DFT results

DFT (PBEsol) predicts that In2NAs in P3m1 has a unit-cell parameter a of 3.864 angstrom, a unit cell dimension c of 6.578 angstrom, a crystal density of 6.220 g/cm³, an average nearest-neighbor distance of 2.290 angstrom and a closest atom–atom distance of 2.161 angstrom.
r2SCAN meta-GGA gives orthorhombic TlInBi2 in Pmma, no. 51 a unit-cell parameter a of 4.836 angstrom, a length of lattice vector b of 5.200 angstrom and a unit cell dimension c of 10.01 angstrom.